TiAlScO<sub>5</sub> in Amm2, No. 38
functional: r2SCAN meta-GGA
remark: without LO-TO splitting
maximum zone-center phonon frequency (no LO-TO splitting): 797 cm-1